DFT results

ωB97X-D3(BJ) run on gaseous RuCpEt⁻, doublet, anion of: (cyclopentadienyl)(ethyl)ruthenium finished: vibrational zero-point energy = 3.943 eV
PBE0-D3(BJ)//ωB97X-D3(BJ) run on the gas-phase ion-pair formation e⁻ + ZrClBr3 → ZrBr3⁺ + Cl⁻ + e⁻ (remark: not checked against measurements) finished: thermochemical threshold Eth(0 K) = 8.95 eV
binary-encounter-Bethe (BEB) theory on Hartree-Fock orbitals with an ωB97M-V threshold run on gaseous InMeF(dmp), name: (3-dimethylaminopropyl)fluoro(methyl)indium (remark: not checked against measurements) finished: total electron ionization cross section at 70 eV = 22.0 Å², total electron ionization cross section at 100 eV = 21.9 Å², total electron ionization cross section at 200 eV = 18.1 Å², total electron ionization cross section at 500 eV = 11.0 Å², total electron ionization cross section at 1000 eV = 6.76 Å²
a collision-limit estimate on ωB97M-V//PBE0-D3(BJ) run on gas-phase reaction Sn(nacnac)2 → Sn(nacnac) + nacnac, nacnac: N,N'-dimethyl-2,4-pentanediiminato (remark: not checked against measurements) finished: log10(k∞,max/s⁻¹) at 200 °C = -10.6, log10(k∞,max/s⁻¹) at 300 °C = -4.9, log10(k∞,max/s⁻¹) at 400 °C = -0.9